RPBE predicts that fluorine at a Σ5 (001) twist grain boundary in face-centered cubic rhodium (solute coverage 1.38 atoms/nm²) (remark: the same calculation in r2SCAN missed its lab check) has an E$_{seg}$ at the most stable site (reference: most stable site in bulk Rh, negative = bound) of -1.26 eV.